Crystal; Symmetry; System; Method; Remark; Result
interstitial H in amorphous In-Ga-Zn oxide (In:Ga:Zn = 3:1:2); -; 28 sampled sites that can trap electrons, Fermi level at the conduction band minimum; r2SCAN; a learned potential made the glass; fraction of sites with stable charge state +1 100 %
hydroxylated bixbyite In2O3(111), with 3.4 bridging OH per nm², after replacing 3.4 OH per nm² by F; -; reaction OH(surface) + 1/2 F2(g) → F(surface) + 1/2 O2(g) + 1/2 H2(g), 1.78 nm² cell; r²SCAN+rVV10; not checked against measurements; ΔE_r averaged over coverage from 0 to this value -0.63 eV
surface reaction HCOOH_ads → COOH_ads + H_ads on single-crystal Mo(110); -; -; harmonic transition-state theory on rev-vdW-DF2; this method missed its lab check on barriers; "log10 of the rate constant of the forward reaction in s⁻¹ at 200 °C 10.2; log10 of the rate constant of the forward reaction in s⁻¹ at 300 °C 10.8; log10 of the rate constant of the forward reaction in s⁻¹ at 400 °C 11.2; common logarithm of the rate constant of the back reaction in s⁻¹ per site, at 300 °C and unit coverages 5.4; log10 of the reactive uptake coefficient per gas-surface collision at T = 300 °C 0.0"
fluorinated ZnO(10-10) in the wurtzite structure, 11.9×10¹⁴ F/cm²; -; ligand transfer F* + NbCl5 → Cl* + NbFCl4, which hands Cl to a top Zn atom (originally bonded to 4 F and 1 O), 1.34 nm² cell; rev-vdW-DF2//r²SCAN+rVV10; "r2SCAN+rVV10 missed its lab check on barriers; a higher saddle may lie on the way; a ligand has nearly transferred in the adsorbed state; a lower path may exist; much of the barrier may be the way back from a partly reacted state; the surface is metastable, as it has a lower form"; intrinsic barrier from the adsorbed state 0.19 eV
Pt; Fm-3m; in shear on (111) along [-1-12], other stresses relaxed; r2SCAN; "a lower, probably false magnetic state was set aside; sensitive to the electronic smearing; past the first instability in r2SCAN"; "shear force per unit deformed area at 7% shear strain 3.06 GPa; shear force per unit deformed area at 10.5% shear strain 3.68 GPa; shear force per unit deformed area at 12.2% shear strain 3.91 GPa; shear force per unit deformed area at 14% shear strain 4.05 GPa; shear force per unit deformed area at 15.8% shear strain 4.01 GPa; shear force per unit deformed area at 17.5% shear strain 3.82 GPa"
porous organosilicate glass (SiCOH) with a CH3:Si ratio of 2:3 (Si27C18O45H54 model); -; one Kr atom; transition-state theory on r²SCAN on r²SCAN+rVV10 geometries; "not checked against measurements; the glass is a bond-switching model; uncertain by an order of magnitude or more; a real film may be far more permeable; in some cells what the saddle joins is unconfirmed, or a lower path may be missing, or the top is approximate, as no saddle converged"; "common logarithm of the infinite-dilution permeability in mol m⁻¹ s⁻¹ Pa⁻¹ at T = 25 °C (median of 5 supercells) -14.7; common logarithm of the infinite-dilution permeability in mol m⁻¹ s⁻¹ Pa⁻¹ at T = 200 °C (median of 5 supercells) -14.2; common logarithm of the infinite-dilution permeability in mol m⁻¹ s⁻¹ Pa⁻¹ at T = 400 °C (median of 5 supercells) -13.9"
a-InGaZnO4 cooled at a rate of 270 × 10¹² K/s; -; "Zn atom (bonded to 4 O; 2.60 Å from the defect) at interstitial H (charge -1; as a hydroxyl; nearest metals Zn at 2.6 Å, In at 2.7 Å, In at 2.7 Å, In at 2.7 Å and In at 2.9 Å)"; r2SCAN; "not checked against measurements; a learned potential made the glass; it may ionize in a larger cell; metals trap two of the electrons, and in HSE06 such forms are almost never as stable as charge +1; without the cell's charged background, about 0.2 eV higher per unit of positive charge; with the core hole its sign may differ"; "Zn 1s XPS binding energy shift (initial-state approximation) referenced to the mean of all Zn sites in the defect-free film -0.10 eV; Zn 1s BE shift (initial state only, same atom, defective minus pristine) -0.16 eV"
bare Ru(0001) surface; -; "reaction C5HF6O2* + H2 → Hhfac + H* at a full inhibitor layer of hexafluoroacetylacetone (enol) (bound by Hhfac → C5HO2F6* + ½ H2; 2.5 per nm²), 1.57 nm² cell, gas at 10 Pa"; transition-state theory on optB88-vdW//r²SCAN+rVV10; "r2SCAN+rVV10 missed its lab check on layers' densities and losses; the adsorbed molecule has a nearly broken bond; with estimated vibrations"; log10(k/s⁻¹) from the adsorbed state at 250 °C 8.2
gaseous WClBr2; -; name: dibromochlorotungsten; r²SCAN-D4//ωB97X-D3(BJ); the doublet is spin-contaminated, so the true gap may differ much; relative electronic energy of the doublet state (quartet = 0) 0.43 eV
AlMe3 adsorbed on bare hexagonal La2O3(0001); -; coverage 0.83 per nm², intact; RPBE-D3//r²SCAN+rVV10; not checked against measurements; adsorption energy referenced to half a gas-phase Al2Me6 dimer -1.54 eV
amorphous SiO2 with 4.1 OH per nm²; -; "reaction [C2F3O2]* + Ru(EtCp)2 → EtCp* + [C2F3O2]Ru(EtCp) (Ru(EtCp)2 = bis(ethylcyclopentadienyl)ruthenium) at a full inhibitor layer of CF3COOH (bound by CF3COOH + OH* → C2O2F3* + H2O; 3.4 per nm²), 1.45 nm² cell, gas at 10 Pa"; transition-state theory on optB88-vdW//r²SCAN+rVV10; "not checked against measurements; from a constrained structure, not a true saddle; one patch of a glass that a learned potential made; the slab has a lower form; with estimated vibrations"; "lg(k_rev/s⁻¹), T = 250 °C 6.1; decadic logarithm of the reaction probability per incident molecule at 250 °C -29.6"
clean Si(001)-(2×1); -; reaction SiH3CH3(g) → SiH2CH3* + H* (dissociative adsorption) at neighbouring atoms of two dimers in one row (bare Si and bare Si), 2.36 nm² cell; transition-state theory on HSE06-D3(BJ)//r²SCAN+rVV10; "r2SCAN+rVV10 missed its lab check on barriers; a state with two lone dangling bonds may have a lower, spin-polarized form"; "log10 of the reaction rate per free site in s⁻¹ from the gas at 1 Torr and 400 °C 2.8; log10 of the reaction rate per free site in s⁻¹ from the gas at 1 Torr and 600 °C 2.6; log10 of the reaction rate per free site in s⁻¹ from the gas at 1 Torr and 800 °C 2.6; log10 of the reaction rate per free site in s⁻¹ from the gas at 1 Torr and 1000 °C 2.6; lg(k/s⁻¹), adsorbed state → TS, at 400 °C 8.4; lg(k/s⁻¹), adsorbed state → TS, at 600 °C 9.3"